According to PBE+D3(BJ), neutral antisite Se on the Sn sublattice (next to 6 Se) in ordered SnS₀.₅Se₁.₅ [P3m1] (periodic cell with 24 atoms) has an avg. 1NN radial relaxation around the defect (+ outward, − inward) of -0.033 Å and a largest atomic shift in the host crystal of 0.038 Å.

At the PBE level, CaPbB₄C₄ [I422] shows a compression modulus of 128 GPa.

According to PBEsol, ZrTiN2 [R-3m] has a DOS within ~0.4 eV of E_F of 0.391 states/eV per atom.

According to r2SCAN, Sn5GeSi10 [P2] has a unit cell dimension a of 5.786 Å, a b-axis length of 11.59 Å and a lattice parameter c of 5.820 Å.

According to HSEsol, ordered AlP₀.₆As₀.₄ [R3m] has a theoretical VBM–CBM gap of 1.9 eV.

According to PBE, a (010) film of CrAs (ca. 7 Å thick, outermost arsenic exchanged for antimony) has a DOS within ~0.2 eV of E_F of 0.676 states/eV per atom, a spin polarization near E_F of 34.27 % and a maximum local spin moment of 2.885 μB.

According to PBE, PtZnAl4 [I422] (remark: doubtful: it includes the strain energy of another functional's geometry) has a heat of formation of -0.4 eV per atom.

At the PBEsol level, a neutral Hf vacancy defect (site 2 of 2) in ordered Hf₀.₇₅Zr₀.₂₅O₂ [Pmm2] (periodic cell with 24 atoms) shows a maximum local spin moment of 0.605 μB.

According to PBE, a substitutional Zn impurity at the Al site (3-fold site) in IrAl₃ [P6₃/mmc] (Zn doping level: 16.7%) has a unit cell dimension a of 4.298 Å, a lattice parameter c of 7.800 Å, an average of the 3 shortest interatomic distances from the doping site of 2.481 Å and a change in average atomic volume of 0.001 %.

In experiments on bulk Si (adamantine, Fd-3m), the band gap is 1.12 eV (300 K). At the PBE level, a diamond cubic Si(111) slab [Fd-3m] (slab thickness 9.4 Å, H-passivated) shows a theoretical VBM–CBM gap of 1.1 eV.

At the rev-vdW-DF2 level, Sn2Ge6SeS7 [Cm] shows a density of 4.589 g cm⁻³, a ⟨d_NN⟩ of 2.495 Å, a unit cell dimension a of 8.602 Å, a b-axis length of 7.592 Å, a lattice parameter c of 11.62 Å and a conventional unit cell angle β of 111.4 deg.

At the PBEsol level, a neutral O vacancy defect (6-fold site) in BaPbZr₂O₆ [Amm2] (periodic cell with 30 atoms) shows an avg. 1NN radial relaxation around the defect (+ outward, − inward) of 0.120 Å and a largest atomic shift in the host crystal of 0.439 Å.